DFT results

Mg1 Pb4 S1 Se4 (I4mm), +2.4% (110) biaxial strain
functional: PBE
volume: 29 Å³/atom

ordered W0.25Mo0.75SSe (Cm), uniaxially strained by +1.5% along [001]
functional: MACE-MPA-0+D3(BJ) (machine-learned potential)
volume: 19 Å³/atom